{"compound": "Y-substituted wurtzite AlN (4.17% cation-site substitution)", "system": "stress-free, Al46Y2N48 SQS supercell, one configuration", "method": "r²SCAN+rVV10", "mean Al charge state from Bader partitioning, positive for electron loss [e]": 2.50, "mean Y charge state from Bader partitioning, positive for electron loss [e]": 1.97, "mean N charge state from Bader partitioning, positive for electron loss [e]": -2.48}
{"compound": "Gd-substituted wurtzite Al0.83Sc0.17N (12.5% cation-site substitution)", "system": "stress-free, Al34Sc8Gd6N48 SQS supercell, one configuration", "method": "r²SCAN+rVV10", "mean Al charge state from Bader partitioning, positive for electron loss [e]": 2.49, "mean Gd charge state from Bader partitioning, positive for electron loss [e]": 1.86, "mean Sc charge state from Bader partitioning, positive for electron loss [e]": 1.88, "mean N charge state from Bader partitioning, positive for electron loss [e]": -2.31}
{"compound": "vacancy-compensated Al-doped Pca2₁ HfO2, Al on 12.5% of cation sites and vacancies on 3.12% of O sites", "system": "(111) film, 0% epitaxial strain, one Hf28Al4O62 SQS supercell", "method": "r²SCAN+rVV10", "remark": "a more distorted form of the stress-free polar phase is lower", "mean Al charge state from Bader partitioning, positive for electron loss [e]": 2.59, "mean Hf charge state from Bader partitioning, positive for electron loss [e]": 2.72, "mean O charge state from Bader partitioning, positive for electron loss [e]": -1.40}
{"compound": "wurtzite AlN with Zn on 4.17% of the cation sites and Ti on 4.17% of the cation sites", "system": "stress-free, one quasi-random Al44Zn2Ti2N48 cell", "method": "r²SCAN+rVV10", "mean Al charge state from Bader partitioning, positive for electron loss [e]": 2.50, "mean Zn charge state from Bader partitioning, positive for electron loss [e]": 1.09, "mean Ti charge state from Bader partitioning, positive for electron loss [e]": 2.05, "mean N charge state from Bader partitioning, positive for electron loss [e]": -2.42}
{"compound": "wurtzite-type AlN doped with silicon on 4.17% of the cation sites and carbon on 4.17% of the anion sites", "system": "stress-free, Al46Si2C2N46 SQS supercell, one configuration", "method": "r²SCAN+rVV10", "mean Al charge state from Bader partitioning, positive for electron loss [e]": 2.50, "mean Si charge state from Bader partitioning, positive for electron loss [e]": 3.09, "mean N charge state from Bader partitioning, positive for electron loss [e]": -2.50, "mean C charge state from Bader partitioning, positive for electron loss [e]": -3.05}
{"compound": "zinc blende Al0.67Sc0.33N doped with Si on 18.8% of cation sites, charge-compensated by cation vacancies on 6.25% of cation sites", "system": "stress-free, Al20Sc16Si9N48 SQS supercell, one configuration", "method": "r²SCAN+rVV10", "mean Al charge state from Bader partitioning, positive for electron loss [e]": 2.49, "mean Sc charge state from Bader partitioning, positive for electron loss [e]": 1.87, "mean Si charge state from Bader partitioning, positive for electron loss [e]": 3.14, "mean N charge state from Bader partitioning, positive for electron loss [e]": -2.25}
{"compound": "polar orthorhombic (Pca21) ZrO2 with Al on 6.25% of the cation sites, Sc on 6.25% of the cation sites and compensating vacancies on 3.12% of the O sites", "system": "stress-free, one quasi-random Zr28Al2Sc2O62 cell", "method": "r²SCAN+rVV10", "remark": "a more distorted form of the stress-free polar phase is lower", "mean Al charge state from Bader partitioning, positive for electron loss [e]": 2.58, "mean Zr charge state from Bader partitioning, positive for electron loss [e]": 2.68, "mean Sc charge state from Bader partitioning, positive for electron loss [e]": 2.13, "mean O charge state from Bader partitioning, positive for electron loss [e]": -1.36}
{"compound": "Al,Ta co-doped antipolar orthorhombic Pbca HfO2 with 6.25% Al and 6.25% Ta on the cation sites", "system": "stress-free, Hf28Al2Ta2O64 SQS supercell, one configuration", "method": "r²SCAN+rVV10", "mean Al charge state from Bader partitioning, positive for electron loss [e]": 2.60, "mean Hf charge state from Bader partitioning, positive for electron loss [e]": 2.73, "mean Ta charge state from Bader partitioning, positive for electron loss [e]": 3.04, "mean O charge state from Bader partitioning, positive for electron loss [e]": -1.37}
{"compound": "Lu-doped rocksalt Al0.67Sc0.33N with 2.08% of the cation sites substituted", "system": "stress-free, Al31Sc16LuN48 SQS supercell, one configuration", "method": "r²SCAN+rVV10", "mean Al charge state from Bader partitioning, positive for electron loss [e]": 2.52, "mean Sc charge state from Bader partitioning, positive for electron loss [e]": 1.89, "mean Lu charge state from Bader partitioning, positive for electron loss [e]": 1.93, "mean N charge state from Bader partitioning, positive for electron loss [e]": -2.30}
{"compound": "B-substituted wurtzite Al0.67Sc0.33N (16.7% cation-site substitution)", "system": "(0001) film, -3% epitaxial strain, one Al24Sc16B8N48 SQS supercell", "method": "r²SCAN+rVV10", "mean Al charge state from Bader partitioning, positive for electron loss [e]": 2.50, "mean Sc charge state from Bader partitioning, positive for electron loss [e]": 1.87, "mean B charge state from Bader partitioning, positive for electron loss [e]": 2.23, "mean N charge state from Bader partitioning, positive for electron loss [e]": -2.24}
{"compound": "zinc-blende-type AlN alloyed with Y at a cation fraction of 25%", "system": "stress-free, Al36Y12N48 SQS supercell, one configuration", "method": "r²SCAN+rVV10", "mean Al charge state from Bader partitioning, positive for electron loss [e]": 2.48, "mean Y charge state from Bader partitioning, positive for electron loss [e]": 1.94, "mean N charge state from Bader partitioning, positive for electron loss [e]": -2.34}
{"compound": "cubic (zinc blende) Al0.75Sc0.25N with 12.5 cation% substitutional Be and compensating N vacancies (4.17% of N sites)", "system": "stress-free, Al30Sc12Be6N46 SQS supercell, one configuration", "method": "r²SCAN+rVV10", "mean Al charge state from Bader partitioning, positive for electron loss [e]": 2.48, "mean Sc charge state from Bader partitioning, positive for electron loss [e]": 1.86, "mean Be charge state from Bader partitioning, positive for electron loss [e]": 1.71, "mean N charge state from Bader partitioning, positive for electron loss [e]": -2.33}
{"compound": "antipolar orthorhombic Hf0.5Zr0.5O2 (space group Pbca) in which aluminum and cerium substitute for 12.5% and 6.25% of the cations, respectively, and 3.12% of the oxygen sites are left empty to compensate", "system": "stress-free, Hf13Zr13Al4Ce2O62 SQS supercell, one configuration", "method": "r²SCAN+rVV10", "mean Al charge state from Bader partitioning, positive for electron loss [e]": 2.59, "mean Hf charge state from Bader partitioning, positive for electron loss [e]": 2.72, "mean Zr charge state from Bader partitioning, positive for electron loss [e]": 2.69, "mean Ce charge state from Bader partitioning, positive for electron loss [e]": 2.39, "mean O charge state from Bader partitioning, positive for electron loss [e]": -1.38}
{"compound": "polar orthorhombic (Pca21) ZrO2 with Al on 6.25% of the cation sites and compensating vacancies on 1.56% of the O sites", "system": "(111) film at -1% biaxial strain, one quasi-random Zr30Al2O63 cell", "method": "r²SCAN+rVV10", "remark": "the polar phase is strongly distorted", "mean Al charge state from Bader partitioning, positive for electron loss [e]": 2.59, "mean Zr charge state from Bader partitioning, positive for electron loss [e]": 2.69, "mean O charge state from Bader partitioning, positive for electron loss [e]": -1.36}
{"compound": "Ca-Ta co-doped h-BN-like AlN (16.7% Ca, 8.33% Ta of cation sites), constrained to be planar", "system": "stress-free, Al36Ca8Ta4N48 SQS supercell, one configuration", "method": "r²SCAN+rVV10", "mean Al charge state from Bader partitioning, positive for electron loss [e]": 2.50, "mean Ca charge state from Bader partitioning, positive for electron loss [e]": 1.40, "mean Ta charge state from Bader partitioning, positive for electron loss [e]": 2.53, "mean N charge state from Bader partitioning, positive for electron loss [e]": -2.32}
{"compound": "(Mg, O)-codoped rock-salt Al0.75Sc0.25N with 2.08% of the cations replaced by Mg and 2.08% of the anions by O", "system": "stress-free, Al35Sc12MgN47O SQS supercell, one configuration", "method": "r²SCAN+rVV10", "mean Al charge state from Bader partitioning, positive for electron loss [e]": 2.53, "mean Sc charge state from Bader partitioning, positive for electron loss [e]": 1.90, "mean Mg charge state from Bader partitioning, positive for electron loss [e]": 1.72, "mean N charge state from Bader partitioning, positive for electron loss [e]": -2.37, "mean O charge state from Bader partitioning, positive for electron loss [e]": -1.60}
{"compound": "wurtzite-type AlN with zinc substituted on 6.25% and tungsten on 2.08% of the cation sites", "system": "stress-free, Al44Zn3WN48 SQS supercell, one configuration", "method": "r²SCAN+rVV10", "mean Al charge state from Bader partitioning, positive for electron loss [e]": 2.50, "mean Zn charge state from Bader partitioning, positive for electron loss [e]": 1.10, "mean W charge state from Bader partitioning, positive for electron loss [e]": 2.52, "mean N charge state from Bader partitioning, positive for electron loss [e]": -2.41}
{"compound": "layered hexagonal (held flat) AlN with In on 16.7% of the cation sites, with the dopants filling whole columns along c", "system": "stress-free, Al40In8N48 cell", "method": "r²SCAN+rVV10", "mean Al charge state from Bader partitioning, positive for electron loss [e]": 2.52, "mean In charge state from Bader partitioning, positive for electron loss [e]": 1.67, "mean N charge state from Bader partitioning, positive for electron loss [e]": -2.38}
{"compound": "monoclinic HfO2 of space group P21/c doped with Al at a 6.25% cation-site fraction and F at a 3.12% anion-site fraction", "system": "stress-free, Hf30Al2O62F2 SQS supercell, one configuration", "method": "r²SCAN+rVV10", "mean Al charge state from Bader partitioning, positive for electron loss [e]": 2.60, "mean Hf charge state from Bader partitioning, positive for electron loss [e]": 2.72, "mean O charge state from Bader partitioning, positive for electron loss [e]": -1.37, "mean F charge state from Bader partitioning, positive for electron loss [e]": -0.85}
{"compound": "rock salt Al0.67Sc0.33N with Si on 6.25% of the cation sites and compensating vacancies on 2.08% of the cation sites", "system": "stress-free, one quasi-random Al28Sc16Si3N48 cell", "method": "r²SCAN+rVV10", "mean Al charge state from Bader partitioning, positive for electron loss [e]": 2.52, "mean Sc charge state from Bader partitioning, positive for electron loss [e]": 1.89, "mean Si charge state from Bader partitioning, positive for electron loss [e]": 3.09, "mean N charge state from Bader partitioning, positive for electron loss [e]": -2.30}
{"compound": "wurtzite-type AlN with zinc substituted on 25% and hafnium on 25% of the cation sites", "system": "stress-free, Al24Zn12Hf12N48 SQS supercell, one configuration", "method": "r²SCAN+rVV10", "mean Al charge state from Bader partitioning, positive for electron loss [e]": 2.49, "mean Zn charge state from Bader partitioning, positive for electron loss [e]": 1.09, "mean Hf charge state from Bader partitioning, positive for electron loss [e]": 2.33, "mean N charge state from Bader partitioning, positive for electron loss [e]": -2.10}
{"compound": "Y-doped rocksalt AlN with 16.7% of the cation sites substituted", "system": "stress-free, Al40Y8N48 SQS supercell, one configuration", "method": "r²SCAN+rVV10", "mean Al charge state from Bader partitioning, positive for electron loss [e]": 2.52, "mean Y charge state from Bader partitioning, positive for electron loss [e]": 1.98, "mean N charge state from Bader partitioning, positive for electron loss [e]": -2.43}
{"compound": "Sc-substituted AlN in the layered hexagonal phase, kept flat, with Sc at 33.3% cation-site occupancy", "system": "lattice-matched in plane to wurtzite (0001), biaxially strained by -1%, one SQS supercell (Al32Sc16N48)", "method": "r²SCAN+rVV10", "mean Al charge state from Bader partitioning, positive for electron loss [e]": 2.52, "mean Sc charge state from Bader partitioning, positive for electron loss [e]": 1.85, "mean N charge state from Bader partitioning, positive for electron loss [e]": -2.29}
{"compound": "Gd-doped rocksalt AlN with 25% of the cation sites substituted", "system": "stress-free, Al36Gd12N48 SQS supercell, one configuration", "method": "r²SCAN+rVV10", "mean Al charge state from Bader partitioning, positive for electron loss [e]": 2.50, "mean Gd charge state from Bader partitioning, positive for electron loss [e]": 1.89, "mean N charge state from Bader partitioning, positive for electron loss [e]": -2.35}